First-principles data

Compound  Symmetry  Case  Functional  Remark  Result
monoclinic PuRb2O2Cl4  C2/m  +1.6% biaxial strain in the (001) plane  hybrid DFT (HSE06)  -  maximum atom-resolved spin moment 2.251 μB
trigonal In2CuAgNi2  P3m1  -  vdW-DF2  -  DOS near E_F (about ±0.2 eV) 0.449 states/eV per atom
triclinic C6H10Cl4N4Sn  P-1  -  HSE06+D3(BJ)  doubtful: it includes the strain energy of another functional's geometry  formation energy per atom -0.27 eV/atom
cubic Cr2NiS4  Fd-3m  on the lattice of NiRh2S4  DFT-PBEsol  doubtful  nearest-neighbor distance averaged over all atoms 2.212 angstrom; mean distance between the chromium site and the 6 closest atoms 2.348 angstrom
orthorhombic Mn2CaO3  Cmmm  -  DFT (LDA)  -  magnetic moment 1.23 μB/atom
rhombohedral Co3MoSi4  R3  -  BLYP  -  formation energy per atom -0.15 eV/atom
monoclinic Cs2SiS3  C2/m  +2% uniaxial strain along [100]  hybrid DFT (HSE06)  -  computed minimum direct energy gap 4.089 eV; E_strained − E_unstrained 0.854 meV/atom; applied uniaxial stress (σ > 0 for tension) 0.427 GPa
TaCoNi  Cmcm  -  hybrid DFT (HSE06)  -  lowest Γ-point phonon frequency excluding acoustic modes (imaginary reported as negative) 120.7 cm⁻¹